Computed values

LDA predicts that a 2D sheet of BrCaO (space group #12) (2 monolayers) has a calculated band gap of 2.80 eV.